r²SCAN+D3(BJ)-ATM gives rhombohedral VY₃O₆ [R3, No. 146] a cell volume per atom of 13.1 Å³/atom.